Calculated properties

Formula; Space group; System; Functional; Remark; Result
AuHgSn8; C222; -; GGA-PBE; doubtful; total density of states (TDOS) at EF 0.334 states/eV per atom
SnPtS4; -; isolated sheet, in-plane εxx = εyy = +2%; PW91; -; electron affinity 4.99 eV
Ta3VO10; Amm2; -; r²SCAN+rVV10; -; formation energy per atom -2.82 eV/atom
InGa3Al2P6; P-4m2; -3% biaxial strain parallel to (110), zero out-of-plane strain; rSCAN; -; calculated direct band gap 1.508 eV
ilmenite magnesium metastannate; -; -; GGA-PBE; -; calculated direct band gap 2.750 eV
ordered WS0.5Se1.5; Pmn2_1; [100], [010] shear strain component = +3.6%; GFN1-xTB (tight binding); -; "ΔE vs. the undeformed cell 1.170 meV per atom; shearing stress (τ) 0.537 GPa"
CdHg3STe3; Pmm2; +0.75% uniaxial strain along [100]; Stillinger-Weber (force field); -; lowest q = 0 optical phonon frequency ν_opt (minus sign if imaginary) 42.23 cm⁻¹
HfGeSi4N8; I-4; +1.5% axial strain in the [001] direction; GFN1-xTB (tight binding); -; "ΔE vs. the undeformed cell 0.859 meV per atom; stress along the uniaxial loading direction (positive for tension) 1.659 GPa"